First-principles data

With HISS, we obtain for the (10$\bar{1}$0) face of hexagonal YCuIn intermetallic (space group P$\bar{6}$2m) (6.4 Å film) (remark: doubtful: it includes the strain energy of another functional's geometry) a surface energy per unit area of 1.49 J/m².
With r2SCAN+D3(BJ)-ATM, we obtain for the (100) surface of In2SnTeO8 (space group Cmmm) (10.0 Å film) a surface energy per unit area of 2.40 J/m².
With GGA-PBEsol, we obtain for the (100) surface of CsK2AsO4 (space group I-42m) (9.6 Å film) a surface energy per unit area of 0.35 J/m².
With GGA-PBEsol, we obtain for the (001) face of tetragonal Co$_3$PtNi$_2$ intermetallic (space group I4$_1$/amd) (15.8 Å film) a surface energy per unit area of 2.88 J/m².
Calculations on the (11$\bar{2}$0) face of trigonal Sc$_2$CuGa$_3$ intermetallic (space group P3m1) (8.4 Å film) with HISS (remark: doubtful: it includes the strain energy of another functional's geometry) yield a surface energy per unit area of 1.59 J/m².
With N12, we obtain for the (110) face of tetragonal TiRh$_8$ intermetallic (space group I4/mmm) (17.1 Å film) (remark: doubtful: it includes the strain energy of another functional's geometry) a surface energy per unit area of 2.39 J/m².
Calculations on the (11-20) face of FrICl2 (space group R-3m) (9.5 Å film) with rVV10 (remark: doubtful: it includes the strain energy of another functional's geometry) yield a surface energy per unit area of 0.19 J/m².
With r²SCAN, we obtain for the (001) surface of YAl (space group Cmcm) (6.6 Å film) (remark: doubtful: it includes the strain energy of another functional's geometry) a surface energy per unit area of 1.20 J/m².